Simulation summary

formula & symmetry & system & theory & remark & result \\
\hline
junction between In0.125Al0.4375Ga0.4375N and Al0.8125In0.1875N, pseudomorphic on GaN(0001) & - & - & HSE06+SOC & this method failed a lab check: barrier for holes & hole barrier from the first layer into the second 0.160 eV \\
BaSi2O5 & C2/c & O self-interstitial (O_i), defect formation energy minimized over growth conditions & r²SCAN with HSE06 band edges & - & formation energy with Fermi level at valence band top (charge +2) 0.72 eV \\
KHg2GaBr4 & Fddd & - & r²SCAN+rVV10 & - & quadrupole coupling size (Hg) 27.6 MHz; highest NQR line (Hg) 14.0 MHz \\
Sr2AuIn7 & P-4m2 & - & r²SCAN & - & quadrupole coupling size (Au) 165 MHz; highest NQR line (Au) 82.7 MHz \\
Zr3Se4 & C2/m & - & r²SCAN & - & states at Fermi level 0.43 per eV per atom; unenhanced Sommerfeld coefficient 7.00 mJ/(mol K²) \\
ZrMn4P2 & P42/mnm & - & r²SCAN+SOC & - & orbital moments (spins along c, Mn) 0.023 μB; orbital moments (spins along a, Mn) 0.016 μB \\
zircon-type PrCrO4 & - & - & HSE06 & 4f levels left out & calculated least direct gap 2.22 eV \\
SiP2O7 & P63/m & - & r²SCAN & - & hole polaron mass 9.9 m_e \\